DFT-r2SCAN predicts that AlWO4 (Cmmm, no. 65) has a density of states within about 0.2 eV of the Fermi level of 0.158 states/eV per atom.
LAK predicts that TaMo2TiSi4 (Pmm2, no. 25) (+1.5% uniaxial strain along [010]) has a density of states within about 0.2 eV of the Fermi level of 0.417 states/eV per atom.
mBEEF predicts that Al6Cu2YLa (Amm2, no. 38) (on the lattice of LaYCu2In6) has a density of states within about 0.2 eV of the Fermi level of 0.280 states/eV per atom.
r²SCAN+SOC gives W2Ta3 (I4/mmm, no. 139) a density of states within about 0.2 eV of the Fermi level of 0.849 states/eV per atom.
DFT-r2SCAN predicts that CdYZn4 (P6/mmm) has a density of states within about 0.2 eV of the Fermi level of 0.440 states/eV per atom, a Drude plasma energy (mean over directions) of 5.847 eV, a Drude plasma energy (in the basal plane) of 5.981 eV, a Drude plasma energy (along c) of 5.569 eV, a resistivity times mean free path, ρλ (mean over directions) of 11.19 10⁻¹⁶ Ω m² and a resistivity times mean free path, ρλ (in the basal plane) of 10.75 10⁻¹⁶ Ω m².
HSE12 gives MoCrTa4Ti4 (P-1, no. 2) a density of states within about 0.2 eV of the Fermi level of 0.735 states/eV per atom.
vdW-DF-cx predicts that Zn3Al (Cmmm) (remark: doubtful) has a density of states within about 0.2 eV of the Fermi level of 0.270 states/eV per atom.
DFT-r2SCAN predicts that Ti2InC (R3m, no. 160) (on the lattice of MgTi2C) has a density of states within about 0.2 eV of the Fermi level of 0.354 states/eV per atom and a mean Fermi velocity of 4.027 10⁵ m/s.